DFT results

Within DFT-r2SCAN, iridium dioxide (space group #136) (rutile type, tensile loading in the [110] direction, transverse and shear stresses relaxed) (remark: not checked against measurements; in r2SCAN an instability sets in before the peak) is found to have a critical engineering strain εc at peak tensile stress of 16.3 %.